Crystal & Symmetry & Method & Result \\
\hline
ordered CaSe$_{0.75}$S$_{0.25}$ & P2/c & r²SCAN+rVV10 & hole mass (normal to the ab plane) 0.76 m_e; hole mass (along b) 0.80 m_e; hole mass (along a) 0.81 m_e \\
LiCu(SO4)F & C2/c & r2SCAN & hole mass (along b) 23 m_e \\
SrTi$_{2}$O$_{5}$ & Cmcm & r2SCAN & hole mass (along c) 0.46 m_e; hole mass (along a) 2.6 m_e \\
Sr$_{2}$Rh$_{3}$O$_{8}$ & C2/m & r2SCAN & hole mass (along b) 2.8 m_e; hole mass (at 2° from the normal to the ab plane) 3.4 m_e; hole mass (at 2° from a) 8.2 m_e \\